Calculated properties

tetragonal Cu₂GeMgSe₄ (space group I4̄2m) by DFT-r2SCAN → electronic contribution to the dielectric constant 9.51, wavenumber of the softest optical phonon 60 cm-1, frequency of the highest optical mode at the Γ point (LO–TO splitting included) 303 cm-1, maximum principal refractive index n_max 3.24, mean Born effective charge Z* of germanium 2.61 e
X2-O₅Sc₂Si (space group C2/c) by DFT-r2SCAN → electronic contribution to the dielectric constant 3.62, min ω_opt(Γ) 116 cm-1, frequency of the highest optical mode at the Γ point (LO–TO splitting included) 1051 cm-1, average frequency of the IR-active modes 230 cm-1, lowest principal value of static ε_r 10.6
tetragonal La₂O₅Re (space group I4/m) by DFT-HSE06 → electronic contribution to the dielectric constant 4.54, min ω_opt(Γ) 100 cm-1, frequency of the highest optical mode at the Γ point (LO–TO splitting included) 791 cm-1
monoclinic Cr₃O₈Rb (space group C2/m) by HSE06, on the structure from r2SCAN+U → electronic contribution to the dielectric constant 3.54
orthorhombic CaN₆ (space group Fddd) by r2SCANh → electronic contribution to the dielectric constant 2.93, min ω_opt(Γ) 64 cm-1, frequency of the highest optical mode at the Γ point (LO–TO splitting included) 2292 cm-1
BaS (space group Pm-3m) by PBE0 → electronic contribution to the dielectric constant 5.32, min ω_opt(Γ) 111 cm-1, frequency of the highest optical mode at the Γ point (LO–TO splitting included) 252 cm-1 [observed: BaS (rock-salt, Fm-3m): electronic permittivity 4.64]
BaTi5O11 (space group P21/c) by r2SCANh → electronic contribution to the dielectric constant 5.07, min ω_opt(Γ) 57 cm-1, frequency of the highest optical mode at the Γ point (LO–TO splitting included) 884 cm-1
rhombohedral BeS₂Zn (space group R3m) by HSE06+D3 → electronic contribution to the dielectric constant 5.08, min ω_opt(Γ) 113 cm-1, frequency of the highest optical mode at the Γ point (LO–TO splitting included) 662 cm-1
Sc2HfO5 (space group Pnma) by DFT-r2SCAN → electronic contribution to the dielectric constant 5.14, min ω_opt(Γ) 37 cm-1, frequency of the highest optical mode at the Γ point (LO–TO splitting included) 738 cm-1
Ti2SnO6 (space group P42/mnm) by DFT-r2SCAN → electronic contribution to the dielectric constant 5.84, min ω_opt(Γ) -63 cm-1, frequency of the highest optical mode at the Γ point (LO–TO splitting included) 793 cm-1
berthierite (FeS₄Sb₂) by HSE06, on the structure from r2SCAN → electronic contribution to the dielectric constant 9.58
cubic HgMg₃Te₄ (space group P4̄3m) by DFT-r2SCAN → electronic contribution to the dielectric constant 6.29
monoclinic O₆Si₂Zr (space group C2/c) by r2SCANh → electronic contribution to the dielectric constant 2.86, min ω_opt(Γ) 79 cm-1, frequency of the highest optical mode at the Γ point (LO–TO splitting included) 1226 cm-1
rhombohedral LaO₃Y (space group R3c) by DFT-r2SCAN → electronic contribution to the dielectric constant 4.13, min ω_opt(Γ) 120 cm-1, frequency of the highest optical mode at the Γ point (LO–TO splitting included) 598 cm-1, average frequency of the IR-active modes 216 cm-1
Sr5V3O13 (space group P63/m) by HSE06, on the structure from r2SCAN → electronic contribution to the dielectric constant 3.13
orthorhombic O₁₁Sr₄V₄ (space group Cmmm) by HSE06, on the structure from r2SCAN+U (remark: relaxed again into space group C2/m) → electronic contribution to the dielectric constant 5.25
LiAlTe2 (space group I-42d) by DFT-HSE06 → electronic contribution to the dielectric constant 5.52, min ω_opt(Γ) 54 cm-1, frequency of the highest optical mode at the Γ point (LO–TO splitting included) 355 cm-1
triclinic Bi₄O₇ (space group P1̄) by DFT-HSE06 → electronic contribution to the dielectric constant 5.42, min ω_opt(Γ) 44 cm-1, frequency of the highest optical mode at the Γ point (LO–TO splitting included) 684 cm-1
monoclinic FeIn₃O₁₀Ti₂ (space group P2₁) by HSE06, on the structure from r2SCAN+U → electronic contribution to the dielectric constant 5.04
ScGaO3 (space group C2/m) by DFT-HSE06 → electronic contribution to the dielectric constant 3.60, min ω_opt(Γ) 98 cm-1, frequency of the highest optical mode at the Γ point (LO–TO splitting included) 807 cm-1
defect chalcopyrite HgGa2S4 (space group I-4) by DFT-r2SCAN → electronic contribution to the dielectric constant 6.06, min ω_opt(Γ) 54 cm-1, frequency of the highest optical mode at the Γ point (LO–TO splitting included) 387 cm-1, average frequency of the IR-active modes 90 cm-1
orthorhombic Al₂Ca₂O₅ (space group Ima2) by DFT-r2SCAN → electronic contribution to the dielectric constant 3.21, wavenumber of the softest optical phonon 161 cm-1, frequency of the highest optical mode at the Γ point (LO–TO splitting included) 900 cm-1, reciprocal effective permittivity for polarons (1/ε∞ − 1/ε0) 0.225
trigonal GeInTe₃ (space group P3̄1m) by DFT-r2SCAN → electronic contribution to the dielectric constant 11.80
tetragonal HgMgS₂ (space group I4̄2d) by HSEsol → electronic contribution to the dielectric constant 5.29, min ω_opt(Γ) 39 cm-1, frequency of the highest optical mode at the Γ point (LO–TO splitting included) 396 cm-1